PBEsol predicts that Ag(111)-supported Nb3 cluster (lowest-energy structure found, unreacted with the surface) (remark: the same calculation in r2SCAN+rVV10 missed its lab check) has an average adatom–adatom binding energy per atom of the cluster, isolated-adatom reference (positive = attractive) of 2.25 eV, a detachment energy of one atom to an isolated adatom of 3.06 eV and a formation energy per atom relative to the bulk metal of 2.36 eV.
PBE0-D3(BJ)/SMD//B3LYP-D4 gives the Si–N bond-breaking reaction between HF2⁻ and a cluster mimicking silicon nitride (Si(NH2)2(OH)-NHSiH3) under aqueous conditions (associative pathway, 4 additional explicit waters, etchant concentration 1 mol/L) (remark: this method missed its lab check) a ΔG of the reactant complex vs. separated reactants (25 °C) of 1.0 kJ/mol, an activation free energy from the separated reactants to the first transition state (Si–F bond formation) at 25 °C of 31.8 kJ/mol, a G_rel of the 1st intermediate (adduct, T = 25 °C, referenced to separated reactants) of -32.9 kJ/mol, a ΔG‡(TS2, H transfer) measured from the separated reactants at 25 °C of 31.0 kJ/mol, a Gibbs free energy of the second intermediate (adduct) relative to the separated reactants at 25 °C of 29.1 kJ/mol and a ΔG(INT3, adduct) vs. separated reactants at 25 °C of 8.4 kJ/mol.
PBEsol predicts that the band of the O-H stretch of weakly hydrogen-bonded OH bonded to three Zn (one mode per cell) at the reacting site after the step O-H* + MoO2Cl2 → O-MoO2Cl* + HCl on hydroxylated wurtzite ZnO(0001), with 5.6 bridging OH per nm² (1.1 nm² cell) (remark: the slab has an unscreened polarization field; the product may have lower forms) has an average length of the bonds undergoing the stretching vibration of 0.974 angstrom.
LDA gives the 16-formula-unit anatase TiO2 cell containing 1 substitutional In_Ti and 1 interstitial H_i (lowest-energy configuration found, zero stress, space group Pm, axes of the ideal anatase cell with a ≤ b) (remark: not checked against measurements; the cell is polar, so this may be a frozen ferroelectric's response; includes local shifts around the defects) an ionic polarization P_ion (nominal charges) of 1.5 μC cm⁻².
rev-vdW-DF2 predicts that the band of the O-H stretch of weakly hydrogen-bonded OH bonded to Si (the lower in wavenumber of 2 such; one mode per cell) at the reacting site before the step O-HfBr3* + NH3 → O-HfBr2(NH2)* + HBr (earlier: HfBr4 binds at O-H and loses Br as HBr) on (101) surface of α-cristobalite SiO2 with 4.9 Q³ silanols/nm² (supercell cross-section 1.6 nm²) (remark: not checked against measurements) has an IIR per cell (E ⊥ surface) of 130 km/mol.
PBE0-D3(BJ)/SMD//B3LYP-D4 gives the Si–N bond-breaking reaction between HF2⁻ and a cluster mimicking silicon nitride (Si(NH2)3-NH2) under aqueous conditions (no further explicit waters, etchant at 1 mol/L, an alternative to the lowest path found, associative path) (remark: this method missed its lab check; with so few waters the barrier may be far off; ωB97M-V's Si-N barriers are far below those from measured etch rates) a maximum Gibbs energy rise from the reactants or any minimum to a later transition state at 25 °C of 73.8 kJ/mol.
rev-vdW-DF2 gives the band of the rock of CH3 bonded to Si (the highest in wavenumber of 3 such; one mode per cell) at the reacting site after the step SiMe3* → SiMe2* + Me* (earlier: SiMe3(NMe2) dissociates at its bond to NMe2) on clean Ir(111) surface (supercell cross-section 1.0 nm²) (remark: such values missed their lab check in r2SCAN+rVV10; the product may have lower forms) a vibrational frequency in the harmonic approximation of 831 cm^-1.
PBEsol on r2SCAN geometries predicts that vacancy-mediated titanium diffusion in Ru2Al3 (I4/mmm) (on the Ru sublattice, in a pair with one Ru vacancy) (remark: the same calculation in r2SCAN missed its lab check; a structure wasn't relaxed in its final electronic state; an upper bound) has an extrinsic diffusion activation energy (fixed vacancy concentration) of 3.10 eV.